Relaxed structures from a DFT study of the reaction Zn-O + CH3OH → Zn-OCH3 + H-O of one molecule with one Zn-O bond in amorphous Zn2SiO4

They can include metastable forms, forms that only their symmetry keeps from distorting, and reference structures, such as a clean host or a free molecule. Many lattices were held, and may come from another functional. Learned potentials proposed many of the starting structures, and made any amorphous part.

A cell of the film with the gas or its products, at a minimum along the reaction's path (1 C, 4 H, 65 O, 16 Si and 32 Zn atoms), relaxed in r2SCAN+rVV10:
118
Lattice="10.7586 0.0829 0.1027 0.0851 10.853 0.1202 0.1073 0.1251 11.2043" pbc="T T T"
H 6.541 5.154 0.204
O 0.137 7.798 0.259
O 5.462 7.91 0.471
Zn 2.201 1.797 0.63
C 7.294 4.412 0.555
Zn 5.026 1.107 0.676
Zn 0.306 4.28 0.673
Zn 3.596 7.272 0.762
O 4.016 5.313 0.994
H 6.697 3.68 1.097
Zn 7.018 6.857 1.174
Si 8.444 9.818 1.234
O 8.658 2.022 1.317
H 8.007 4.862 1.257
O 7.067 10.769 1.262
O 1.702 0.087 1.463
Si 2.938 9.814 1.495
O 1.508 5.732 1.596
O 4.36 10.498 1.808
O 2.227 3.276 1.887
Zn 5.833 9.24 1.889
Si 2.807 4.822 1.965
O 7.896 8.455 1.981
Zn 0.803 7.46 2.102
O 9.595 10.225 2.244
O 5.27 2.21 2.297
O 10.01 4.22 2.37
O 2.676 8.427 2.381
Zn 7.154 1.357 2.472
Si 9.17 2.859 2.626
Zn 0.25 0.181 2.683
O 6.397 6.007 2.884
O 10.271 1.93 3.416
Zn 0.94 3.157 3.381
O 7.797 2.939 3.512
O 3.244 4.966 3.517
O 5.518 8.518 3.61
Si 4.914 1.734 3.79
Zn 5.152 4.722 3.764
O 10.618 8.11 3.767
Zn 8.778 8.816 3.805
O 3.423 1.19 3.978
Si 6.222 7.139 4.076
O 6.087 0.599 4.153
Zn 3.579 8.079 4.207
O 1.155 0.152 4.433
O 5.15 2.996 4.813
O 7.663 7.398 4.787
O 4.985 6.508 4.941
O 2 7.168 4.977
O 8.506 10.408 4.972
Si 2.63 0.235 5.069
O 0.901 3.766 5.176
Zn 2.197 5.252 5.226
Si 0.497 7.779 5.158
O 3.436 9.652 5.33
Zn 7.282 3.216 5.385
Si 7.027 0.129 5.463
Zn 10.22 0.215 5.512
O 9.008 4.147 5.68
Zn 8.64 6.04 5.688
O 10.447 6.653 5.98
O 0.245 9.11 6.059
O 7.309 1.483 6.346
Si 10.392 3.511 6.271
O 6.38 4.78 6.425
O 2.828 0.995 6.492
O 10.167 1.909 6.488
Zn 3.887 2.659 6.467
O 3.272 4.447 6.638
O 6.25 10.066 6.581
Zn 4.652 5.799 6.721
Zn 4.498 9.254 6.897
O 3.93 7.466 7.392
O 10.673 4.275 7.715
Zn 8.725 1.496 7.784
O 8.335 5.987 7.789
Zn 10.683 6.265 7.847
Si 7.061 4.961 7.866
Zn 5.831 0.488 8.04
O 4.79 2.129 8.145
Zn 10.825 9.215 8.071
O 9.234 10.295 8.226
Zn 2.139 4.16 8.29
O 1.806 6.093 8.301
O 7.543 3.468 8.354
Zn 2.703 0.485 8.517
Si 2.773 7.36 8.548
O 1.624 2.319 8.573
O 1.874 8.718 8.642
O 4.388 10.167 8.667
O 6.111 5.711 8.966
O 10.049 7.672 9.081
Zn 7.636 7.191 9.201
O 7.326 0.684 9.348
O 7.013 8.967 9.261
O 9.688 2.145 9.411
H 7.388 3.517 9.357
Zn 9.608 4.174 9.414
Si 8.177 10.083 9.44
O 0.902 0.19 9.618
Si 0.517 1.778 9.632
Si 4.487 2.564 9.687
O 3.662 3.955 9.658
O 3.662 7.14 9.915
Zn 4.956 8.921 10.015
Zn 4.64 5.462 10.236
O 3.578 1.411 10.468
O 10.616 5.524 10.462
Zn 1.249 9.306 10.486
O 5.83 2.536 10.607
Si 10.063 7.065 10.606
O 8.059 3.992 10.653
Zn 7.969 1.965 10.763
O 8.977 9.893 10.867
O 0.694 2.601 11.04
O 8.487 6.972 10.976
O 3.064 9.305 11.208

A cell of the film after the reaction (1 C, 4 H, 65 O, 16 Si and 32 Zn atoms), relaxed in r2SCAN+rVV10:
118
Lattice="10.7586 0.0829 0.1027 0.0851 10.853 0.1202 0.1073 0.1251 11.2043" pbc="T T T"
O 0.182 7.822 0.202
C 7.247 4.522 0.396
O 5.473 7.937 0.426
Zn 2.201 1.777 0.533
Zn 5.037 1.054 0.632
Zn 0.398 4.308 0.573
Zn 3.603 7.257 0.668
H 6.627 3.779 0.903
O 4.07 5.303 0.878
O 8.617 2.14 1.104
H 7.951 4.93 1.139
Zn 7.034 6.877 1.125
Si 8.419 9.853 1.171
O 7.031 10.776 1.208
O 1.696 0.071 1.369
Si 2.934 9.793 1.449
O 1.6 5.756 1.523
O 2.253 3.286 1.769
O 4.345 10.489 1.781
Si 2.884 4.811 1.874
O 7.884 8.484 1.93
Zn 5.827 9.239 1.888
Zn 0.832 7.447 2.051
O 5.264 2.232 2.237
O 10.03 4.298 2.226
O 9.575 10.268 2.171
Zn 7.161 1.459 2.289
O 2.667 8.423 2.347
Si 9.182 2.931 2.425
Zn 0.245 0.207 2.591
O 6.402 6.011 2.84
O 10.28 1.988 3.203
Zn 0.946 3.192 3.266
O 7.826 3.013 3.351
O 3.34 4.932 3.421
O 5.48 8.487 3.592
Si 4.973 1.731 3.737
Zn 5.238 4.677 3.746
O 10.616 8.082 3.704
Zn 8.777 8.777 3.726
O 3.481 1.198 3.942
O 6.161 0.595 4.034
Si 6.211 7.119 4.05
Zn 3.544 8.026 4.168
O 1.17 0.224 4.337
O 7.667 7.386 4.731
O 5.237 2.966 4.792
O 5.004 6.46 4.941
O 1.957 7.081 4.919
O 8.55 10.342 4.915
Si 2.642 0.244 4.99
O 1.082 3.694 5.087
Si 0.472 7.741 5.103
Zn 2.367 5.203 5.163
O 3.393 9.635 5.236
Zn 7.462 3.184 5.257
Si 7.074 0.117 5.352
Zn 10.255 0.16 5.432
O 9.209 4.086 5.523
Zn 8.615 5.91 5.493
O 10.319 6.712 5.962
O 0.332 9.104 5.986
O 7.427 1.463 6.205
Si 10.56 3.46 6.18
O 6.752 4.912 6.22
O 2.884 0.961 6.439
O 10.296 1.861 6.403
Zn 3.911 2.623 6.404
O 6.237 10.104 6.471
O 3.425 4.447 6.614
Zn 4.797 5.838 6.786
Zn 4.487 9.275 6.782
O 3.906 7.514 7.281
O 10.833 4.248 7.604
Zn 8.819 1.461 7.667
Si 7.124 4.832 7.802
Zn 10.742 6.235 7.766
Zn 5.831 0.377 7.988
H 6.47 2.755 8.048
Zn 10.844 9.203 7.997
O 4.936 2.147 8.092
O 7.34 3.239 8.124
O 8.502 5.65 8.086
Zn 2.179 4.157 8.198
O 1.848 6.107 8.228
O 9.264 10.296 8.164
Zn 2.673 0.425 8.464
O 1.682 2.29 8.49
Si 2.795 7.39 8.469
O 5.955 5.635 8.615
O 1.881 8.738 8.608
O 4.385 10.131 8.601
O 10.049 7.667 9.008
Zn 7.815 7.173 9.114
O 7.069 8.91 9.142
O 7.316 0.659 9.254
O 9.703 2.251 9.267
Zn 9.597 4.282 9.339
Si 8.193 10.076 9.371
O 0.849 0.211 9.536
Si 0.517 1.818 9.525
Si 4.489 2.53 9.64
O 3.665 3.915 9.603
O 3.722 7.144 9.811
Zn 4.995 8.896 9.95
Zn 4.664 5.44 10.122
O 3.58 1.353 10.364
O 10.691 5.562 10.386
Zn 1.251 9.359 10.449
Zn 7.862 2.206 10.486
O 7.982 4.174 10.464
O 5.808 2.505 10.588
Si 10.112 7.087 10.556
O 8.96 9.89 10.808
O 0.715 2.621 10.937
O 8.545 7.009 10.95
O 3.071 9.276 11.163
H 6.593 5.423 11.302

A cell of the film with the gas or its products, at a minimum along the reaction's path (1 C, 4 H, 65 O, 16 Si and 32 Zn atoms), relaxed in r2SCAN+rVV10:
118
Lattice="11.0656 0.1353 -0.1049 0.1391 10.9908 -0.0523 -0.1065 -0.0518 11.2857" pbc="T T T"
Zn 5.168 2.555 -0.054
Si 7.796 2.925 0.084
O 0.142 7.478 0.118
Zn 9.243 7.636 0.064
O 0.768 1.816 0.171
O 2.479 6.242 0.276
O 0.153 4.886 0.479
O 4.371 8.039 0.478
Zn 0.662 9.398 0.512
O 7.689 9.778 0.468
O 7.57 6.838 0.565
O 10.068 10.582 0.604
Zn 6.305 8.431 0.795
O 3.813 1.746 0.927
O 6.843 1.866 0.88
O 8.831 3.797 0.977
Zn 1.993 2.482 1.599
Si 8.915 9.902 1.574
Zn 7.719 5.289 1.78
O 9.471 8.447 2.022
Zn 3.215 8.212 2.115
O 4.982 10.519 2.101
Zn 10.602 4.668 2.248
Si 3.996 0.915 2.312
O 1.395 8.944 2.261
O 3.024 4.05 2.41
Zn 11.132 7.692 2.569
Zn 6.911 1.28 2.719
O 6.13 4.937 2.685
O 5.953 8.261 2.72
O 2.488 0.753 2.814
O 0.543 2.978 2.791
O 0.918 5.892 2.839
O 8.368 10.802 2.779
O 9.16 5.662 3.014
O 3.433 6.551 3.124
Si 2.389 5.302 3.232
O 4.994 1.764 3.32
Zn 4.789 3.756 3.26
Si 5.264 9.544 3.425
Zn 1.372 10.471 3.469
Zn 6.043 6.572 3.654
O 10.806 0.946 3.886
O 3.787 9.078 3.928
Si 0.349 2.295 4.254
Zn 9.041 0.584 4.399
O 7.79 7.479 4.423
O 7.53 1.948 4.452
Si 8.855 6.28 4.478
O 6.154 10.273 4.548
O 2.234 4.938 4.82
O 10.433 3.503 4.899
Zn 3.448 7.34 4.907
O 10.322 6.786 5.044
O 1.659 2.097 5.207
Zn 5.694 1.657 5.327
Zn 8.552 3.288 5.318
O 4.857 3.535 5.296
O 5.096 6.211 5.349
Zn 7.597 9.145 5.329
O 1.328 9.965 5.325
Zn 0.387 5.063 5.469
O 8.198 5.16 5.474
H 5.542 8.192 5.804
O 8.724 10.635 5.969
Si 5.074 4.857 6.228
Zn 2.139 0.557 6.255
Zn 2.626 3.489 6.255
O 2.167 7.596 6.34
H 4.203 9.298 6.273
C 5.08 8.75 6.617
Si 1.457 9.045 6.642
Zn 9.942 7.472 6.844
H 5.797 9.508 6.937
O 6.289 0.806 7.012
O 8.667 2.117 7.02
Si 7.905 0.678 7.083
O 3.491 1.73 7.098
O 8.112 8.188 7.147
O 1.052 4.407 7.202
O 6.234 4.554 7.348
O 3.759 4.96 7.274
Zn 7.946 5.428 7.411
O 0.056 8.737 7.417
O 2.334 10.033 7.587
O 9.876 5.745 7.723
O 4.769 7.851 7.657
Zn 3.012 6.671 7.838
Si 0.081 4.786 8.419
H 5.351 8.111 8.448
O 8.249 10.966 8.53
Zn 9.685 2.123 8.6
Zn 10.132 9.883 8.579
Zn 6.141 10.642 8.628
Si 3.577 1.493 8.701
Si 7.767 8.055 8.74
Zn 4.949 4.38 8.851
O 7.514 6.469 9.001
O 4.246 0.079 9.218
O 10.741 0.576 9.203
O 10.591 3.662 9.152
O 6.426 8.84 9.238
O 2.056 1.529 9.255
O 4.444 2.658 9.417
O 0.915 5.76 9.443
Zn 3.054 9.615 9.353
O 2.913 7.7 9.498
O 9.092 8.548 9.585
Si 1.005 0.774 10.224
O 4.651 5.819 10.165
O 8.628 2.016 10.355
Zn 6.573 5.784 10.513
Zn 8.428 0.058 10.588
O 6.578 3.833 10.644
Si 3.598 6.908 10.749
O 1.746 10.326 10.654
Zn 10.41 3.274 11.073
Si 0.826 6.043 11.053

A cell of the film with the gas or its products, at a minimum along the reaction's path (1 C, 4 H, 65 O, 16 Si and 32 Zn atoms), relaxed in r2SCAN+rVV10:
118
Lattice="11.0656 0.1353 -0.1049 0.1391 10.9908 -0.0523 -0.1065 -0.0518 11.2857" pbc="T T T"
Si 0.755 6.057 0.014
O 1.025 1.675 0.107
Si 7.982 2.987 0.12
Zn 9.178 7.773 0.158
O 2.37 6.045 0.299
O 4.26 7.952 0.341
O 11.028 4.903 0.415
O 7.531 6.853 0.523
O 0.101 7.467 0.458
Zn 0.735 9.499 0.523
O 7.796 9.75 0.5
O 7.125 1.648 0.609
Zn 6.278 8.48 0.612
O 10.12 10.64 0.624
O 3.975 1.778 0.851
O 8.705 3.717 1.349
Zn 2.075 2.465 1.612
Si 8.974 9.964 1.63
Zn 7.7 5.377 1.794
O 5.074 10.528 2.027
Zn 3.248 8.254 2.066
Si 4.144 0.948 2.231
O 9.501 8.546 2.176
Zn 10.46 4.576 2.312
O 1.456 9.035 2.258
O 3.06 4.058 2.358
Zn 7.121 1.496 2.609
O 5.99 8.281 2.604
O 6.088 5.053 2.659
Zn 0.123 7.602 2.675
O 2.64 0.823 2.792
O 0.613 3.014 2.806
O 0.89 5.856 2.786
O 8.419 10.931 2.775
O 9.156 5.799 3.014
O 3.387 6.578 3.076
O 5.18 1.798 3.2
Zn 4.842 3.775 3.158
Si 2.379 5.298 3.174
Si 5.346 9.561 3.357
Zn 1.442 10.58 3.446
Zn 6.089 6.659 3.662
O 3.85 9.123 3.842
O 10.808 1.042 3.878
Si 0.376 2.368 4.278
O 7.631 2.005 4.44
Zn 9.086 0.56 4.462
Si 8.843 6.358 4.496
O 7.766 7.556 4.498
O 6.171 10.269 4.554
O 2.262 4.884 4.758
Zn 3.517 7.42 4.829
O 10.531 3.618 4.965
O 10.296 6.843 5.099
O 1.67 2.095 5.242
O 4.937 3.51 5.184
Zn 5.834 1.521 5.254
Zn 8.629 3.343 5.336
O 5.12 6.232 5.343
O 1.172 10.026 5.264
O 8.165 5.196 5.437
Zn 0.498 5.229 5.503
Zn 7.551 9.197 5.484
Zn 2.94 3.368 5.933
H 4.245 9.026 6.037
Si 5.155 4.827 6.14
O 2.069 7.64 6.082
O 8.785 10.678 6.067
Zn 2.127 0.536 6.269
H 5.719 8.072 6.408
Si 1.373 9.05 6.531
C 4.92 8.687 6.839
Zn 9.857 7.49 6.9
O 6.374 0.811 7.042
O 3.631 1.629 6.971
O 8.739 2.182 7.072
O 3.808 4.823 7.137
H 5.357 9.657 7.131
Si 7.982 0.738 7.184
O 8.062 8.271 7.236
O 6.256 4.486 7.296
O 1.242 5.231 7.341
Zn 7.902 5.406 7.402
O 0.053 8.7 7.435
Zn 2.901 6.53 7.49
O 2.276 10.019 7.482
O 9.779 5.681 7.708
O 4.271 8.027 7.876
Si 0.097 5.018 8.445
Zn 9.952 2.186 8.501
Si 3.72 1.404 8.58
Zn 10.144 9.87 8.648
O 8.181 0.086 8.715
Zn 6.242 10.535 8.651
Zn 4.887 4.348 8.756
Si 7.739 8.036 8.831
O 7.423 6.446 8.971
O 10.86 0.572 9.146
O 2.191 1.458 9.125
O -0.028 3.535 9.062
Zn 3.256 9.378 9.052
O 4.46 10.981 9.086
O 4.613 2.562 9.287
H 1.633 7.074 9.488
O 2.594 7.378 9.486
O 6.519 8.861 9.489
O 9.175 8.424 9.577
O 0.511 6.039 9.666
Si 1.193 0.648 10.106
O 4.566 5.667 10.168
O 8.994 2.317 10.384
Zn 6.515 5.764 10.499
O 1.849 10.145 10.469
Zn 8.415 0.251 10.712
O 6.687 3.823 10.715
Si 3.487 6.704 10.763
Zn 10.752 3.161 10.887
Zn 5.25 2.398 11.088

A cell of the film after the reaction (1 C, 4 H, 65 O, 16 Si and 32 Zn atoms), relaxed in r2SCAN+rVV10:
118
Lattice="11.0656 0.1353 -0.1049 0.1391 10.9908 -0.0523 -0.1065 -0.0518 11.2857" pbc="T T T"
Si 7.977 2.978 0.095
O 0.954 1.864 0.217
Zn 9.296 7.705 0.188
O 2.528 6.217 0.332
O 0.225 7.547 0.355
O 4.43 8.009 0.452
O 0.172 4.913 0.553
O 7.62 6.872 0.614
Zn 0.728 9.523 0.623
O 7.796 9.774 0.568
O 7.112 1.728 0.738
O 10.12 10.659 0.666
O 3.931 1.837 0.846
Zn 6.363 8.48 0.77
O 8.897 3.82 1.113
Zn 2.126 2.611 1.669
Si 9.009 9.943 1.667
Zn 7.757 5.323 1.839
O 5.08 10.557 2.029
Zn 3.305 8.276 2.105
Si 4.141 0.986 2.211
O 9.578 8.508 2.154
Zn 10.625 4.74 2.323
O 1.509 9.038 2.335
O 3.147 4.17 2.54
O 6.046 5.044 2.486
Zn 7.139 1.405 2.671
O 5.88 8.304 2.741
O 2.643 0.882 2.78
Zn 0.187 7.658 2.837
O 0.668 3.114 2.86
O 8.434 10.828 2.865
O 0.996 5.947 2.982
O 9.156 5.684 3.097
O 5.214 1.796 3.153
Zn 4.958 3.757 3.289
O 3.479 6.721 3.32
Si 2.499 5.405 3.375
Si 5.304 9.653 3.413
Zn 1.536 10.608 3.513
Zn 5.924 6.594 3.64
O 10.843 1.048 3.775
O 3.771 9.395 3.905
Si 0.408 2.351 4.269
Zn 9.181 0.538 4.488
O 7.677 1.944 4.467
O 7.705 7.487 4.501
Si 8.789 6.302 4.552
O 6.17 10.308 4.611
O 2.324 4.938 4.947
Zn 3.364 7.851 4.943
O 10.525 3.534 4.994
O 10.236 6.828 5.12
O 1.702 2.044 5.222
Zn 5.897 1.362 5.276
O 5.027 3.204 5.284
O 5.379 5.806 5.275
Zn 8.631 3.274 5.414
Zn 0.368 5.142 5.447
O 1.112 10.129 5.358
Zn 7.566 9.137 5.471
O 8.23 5.136 5.552
O 1.61 7.595 5.87
Zn 3 3.223 5.968
O 8.804 10.607 6.031
Si 5.317 4.543 6.208
Zn 2.153 0.472 6.319
Si 1.273 9.028 6.549
H 5.937 7.362 6.704
Zn 2.669 6.056 6.795
O 3.885 7.57 6.752
Zn 9.88 7.53 6.906
O 6.421 0.668 7.098
O 3.586 1.538 7.069
O 8.772 2.081 7.085
H 5.298 8.981 7.094
Si 8.044 0.623 7.213
O 3.931 4.584 7.172
C 5.136 7.883 7.239
O 1.157 4.893 7.267
O 8.082 8.28 7.271
O 6.393 4.291 7.416
O 11.058 8.921 7.421
Zn 7.958 5.381 7.498
O 2.362 9.833 7.47
O 9.832 5.803 7.845
H 5.209 7.664 8.304
Si 0.123 4.992 8.495
Zn 6.12 10.412 8.492
Zn 9.911 2.185 8.578
Si 3.716 1.402 8.679
O 8.432 10.984 8.668
Zn 4.973 4.338 8.85
Zn 10.181 9.913 8.79
Si 7.799 8.058 8.873
O 7.445 6.47 9.02
O 10.875 3.728 9.117
O 4.417 10.943 9.141
O 10.911 0.629 9.231
O 2.216 1.538 9.279
O 4.683 2.522 9.327
H 2.089 7.216 9.251
Zn 3.021 9.6 9.254
O 2.933 7.647 9.533
O 6.574 8.905 9.504
O 0.851 6.009 9.576
O 9.213 8.416 9.651
O 4.684 5.732 10.194
Si 1.16 0.81 10.266
O 8.898 2.186 10.36
Zn 6.618 5.779 10.591
Zn 8.357 0.192 10.718
O 6.692 3.831 10.705
O 1.845 10.325 10.68
Si 3.671 6.819 10.801
Zn 10.572 3.284 11.059
Zn 5.258 2.445 11.158
Si 0.834 6.113 11.215

A cell of the film after the gas was taken out (64 O, 16 Si and 32 Zn atoms), relaxed in r2SCAN+rVV10:
112
Lattice="11.0656 0.1353 -0.1049 0.1391 10.9908 -0.0523 -0.1065 -0.0518 11.2857" pbc="T T T"
Si 7.806 2.909 0.04
O 11.136 7.633 -0.035
Zn 9.175 7.689 0.001
O 0.807 1.781 0.158
O 2.47 6.425 0.225
O 4.379 8.112 0.416
O 0.247 4.88 0.468
Zn 0.642 9.445 0.503
O 7.625 9.73 0.486
O 10.004 10.557 0.532
O 7.567 6.829 0.605
O 6.815 1.952 0.92
O 8.872 3.798 0.891
Zn 6.28 8.385 0.908
O 3.85 1.725 1.015
Zn 2.025 2.46 1.602
Si 8.884 9.91 1.556
Zn 7.768 5.265 1.787
O 9.463 8.469 2.026
Zn 3.241 8.154 2.112
Zn 10.69 4.685 2.238
O 1.426 8.946 2.217
O 5.039 10.553 2.289
Si 4.02 0.931 2.425
O 3.039 4.104 2.377
Zn 11.129 7.732 2.552
Zn 6.921 1.351 2.733
O 8.332 10.83 2.748
O 0.592 2.979 2.806
O 6.209 4.954 2.762
O 0.966 5.948 2.832
O 5.796 8.211 2.788
O 2.504 0.76 2.896
O 9.221 5.605 3.019
Zn 4.799 3.818 3.206
O 3.484 6.562 3.231
Si 2.419 5.33 3.255
O 4.993 1.832 3.414
Zn 1.446 10.405 3.522
Si 5.198 9.5 3.571
Zn 6.083 6.563 3.766
O 10.828 0.934 3.866
O 3.674 9.123 4.013
Si 0.38 2.27 4.26
O 7.842 7.459 4.343
Zn 9.062 0.543 4.365
O 7.551 1.966 4.459
Si 8.893 6.257 4.466
O 2.229 4.89 4.817
O 6.066 10.044 4.793
O 10.48 3.487 4.921
Zn 3.53 7.425 5.025
O 10.351 6.768 5.053
O 1.67 2.07 5.248
Zn 8.598 3.287 5.334
O 4.851 3.709 5.281
Zn 5.714 1.879 5.368
Zn 0.399 5.04 5.448
Zn 7.561 9.035 5.419
O 1.212 9.911 5.363
O 8.227 5.159 5.483
O 5.176 6.407 5.545
O 8.723 10.606 5.915
Zn 2.729 3.474 6.186
Zn 2.164 0.532 6.275
Si 5.081 4.974 6.3
O 2.171 7.549 6.387
Si 1.484 9.011 6.668
Zn 10.005 7.461 6.849
O 6.32 0.876 6.933
Si 7.941 0.672 7.028
O 8.712 2.11 6.993
O 3.542 1.774 7.09
O 8.156 8.085 7.075
O 1.119 4.588 7.248
O 3.767 4.978 7.325
O 6.242 4.556 7.374
Zn 7.93 5.474 7.413
O 0.137 8.675 7.543
O 2.45 10.009 7.516
O 9.846 5.745 7.776
Zn 2.467 6.327 7.896
Zn 5.874 10.524 8.118
Si 0.046 4.785 8.443
O 8.311 10.953 8.438
Zn 10.08 9.89 8.532
Si 7.632 8.087 8.633
Si 3.564 1.532 8.7
Zn 9.63 2.074 8.65
O 6.254 8.876 8.845
Zn 4.982 4.402 8.903
O 7.433 6.513 8.995
O 10.609 3.63 9.146
O 4.238 0.122 9.189
O 10.757 0.555 9.178
O 2.025 1.532 9.194
O 3.123 7.637 9.293
Zn 3.124 9.582 9.316
O 0.927 5.788 9.436
O 4.366 2.709 9.467
O 8.916 8.619 9.553
Si 1.015 0.746 10.186
O 4.664 5.739 10.305
O 8.574 1.905 10.352
Zn 8.412 10.905 10.432
Zn 6.599 5.775 10.537
O 6.623 3.819 10.558
O 1.77 10.293 10.599
Si 3.662 6.952 10.675
Zn 10.463 3.259 11.088
Si 0.826 6.101 11.06
Zn 5.057 2.456 11.224
